Calculated properties

formula, symmetry, case, functional, remark, substitution energy [eV]
Y2GeO5 (yttrium oxyorthogermanate), "C2/c, #15", "Cu_Ge center, substituted fraction x = 1/4", r²SCAN+rVV10, -, 6.26
Zr2V3Cr, "R-3m, #166", "Ta_Zr center, substituted fraction x = 1/8", DFT (PBEsol), -, -0.32
ScPt6In, P4/mmm, "Cd substituting for In, 1 in 4", AM05, doubtful: it includes the strain energy of another functional's geometry, 0.72
Ag4Al3, "I4mm, #107", "Pb_Al center (site 1 of 3), substituted fraction x = 1/15", PET-MAD-S 1.6 (machine-learned potential), -, 0.99
Cu2Sn, P4/nmm, "As substituting for Sn, 1 in 8", r2SCAN meta-GGA, doubtful, 0.14
pyrite-type palladium pernitride, -, "Ca_Pd center, substituted fraction x = 1/8", r²SCAN-L, doubtful, -2.95
β-tellurium monoiodide, -, "Se_Te center (5-fold site), substituted fraction x = 1/12", HSE06+D3(BJ), doubtful: it includes the strain energy of another functional's geometry, 0.14
chalcopyrite copper aluminum ditelluride, -, "Ag_Cu center, substituted fraction x = 1/8", DFT-LDA, doubtful: it includes the strain energy of another functional's geometry, -0.02
TiRh3, "Pm-3m, #221", "Sb_Rh center, substituted fraction x = 1/24", DFT (PBEsol), -, -0.76
Ni2B (dinickel boride), "I4/mcm, #140", "Sb_Ni center, substituted fraction x = 1/16", HSE06 hybrid DFT, -, 1.46
Nb3Ni5Sb5, C2, "Ti substituting for Nb (site 1 of 2), 1 in 6", BLYP, doubtful: it includes the strain energy of another functional's geometry, -0.44
antiperovskite Ca3SnO, Pm-3m, "Cl substituting for Sn, 1 in 7", PET-MAD-S 1.6 (machine-learned potential), -, 0.70
Pd3CuGa2, "P4/mmm, #123", "Pt_Cu center, substituted fraction x = 1/4", SevenNet-0 (machine-learned potential), -, -0.09
ordered CdS0.75Te0.25, "R3m, #160", "As_S center (site 2 of 3), substituted fraction x = 1/12", DFT (PBEsol), -, 1.85
ordered Mg0.25Cd0.75Te, "P-43m, #215", "Bi_Te center, substituted fraction x = 1/16", PET-OMat-S (machine-learned potential), -, 1.78
Zr5Ge3O, "P-31m, #162", "Pb_Zr center (8-fold site), substituted fraction x = 1/30", SCAN, doubtful: it includes the strain energy of another functional's geometry, 3.74
CdZn5Se6, "Cm, #8", "Te_Se center (site 1 of 6), substituted fraction x = 1/18", WC, doubtful: it includes the strain energy of another functional's geometry, 0.69
CoAuSn6, R-3, "Ni substituting for Co, 1 in 4", r2SCAN meta-GGA, -, -0.77
Mg2YCu2Ge2, R-3m, "Si substituting for Ge, 1 in 14", DFT (PBEsol), -, -0.01
Sn5Ge5Si2, "P3m1, #156", "Pb_Ge center (site 1 of 5), substituted fraction x = 1/15", DFT-LDA, -, 0.48
MgIn2O4 (magnesium indium oxide), "Imma, #74", "Ag_Mg center, substituted fraction x = 1/4", r²SCAN+D4, doubtful: it includes the strain energy of another functional's geometry, 6.57
Zr2NbSi2, P4/mbm, "Mn substituting for Nb, 1 in 6", r²SCAN+rVV10, -, 0.76
Ca2Nb2O7, Fd-3m, "Y substituting for Ca, 1 in 8", GAM, doubtful: it includes the strain energy of another functional's geometry, -0.84
Ba2IrO4, "I4/mmm, #139", "Al_Ir center, substituted fraction x = 1/5", DFT (PBEsol), -, -6.24
double perovskite Ba2YSbO6, Fm-3m, "Bi substituting for Sb, 1 in 4", DFT-LDA, doubtful: it includes the strain energy of another functional's geometry, 2.72
SnSi2Ge3, P21, "Nb substituting for Sn, 1 in 4", r2SCAN meta-GGA, doubtful, 2.26
Sc2IrAg, P4/mmm, "Co substituting for Ir, 1 in 8", r2SCAN meta-GGA, -, 2.05
Ba3W2O9, R-3c, "Se substituting for W, 1 in 4", r²SCAN+rVV10, -, 6.97
Cr3Si-type V3Ni, -, "Pb_V center, substituted fraction x = 1/24", r2SCAN meta-GGA, -, 1.82
HfZrTi2N4, "P4mm, #99", "Nb_Ti center (site 2 of 2), substituted fraction x = 1/8", r²SCAN+SOC, -, 1.36
Y2PdAu3Al4, "P-4m2, #115", "Fe_Pd center, substituted fraction x = 1/4", HSE06 hybrid DFT, doubtful: it includes the strain energy of another functional's geometry, 1.91
hcp silver, -, "Fe_Ag center, substituted fraction x = 1/36", HSE06 hybrid DFT, doubtful: it includes the strain energy of another functional's geometry, 0.67